First-principles data

rhombohedral Sc$_{2}$TiBiO$_{6}$ (scandium titanium bismuth oxide) (R3) was studied in PBEsol, where its lowest zone-center optical phonon frequency (negative if imaginary) equals 88.12 cm⁻¹.
orthorhombic Co-Fe compound CoFe (Cmmm) (pressurized to 8 GPa) was studied in PBEsol, where its maximum distance from Fe to its first-shell neighbors equals 2.396 angstrom and its volume strain ε$_{V}$ equals -3.414 %.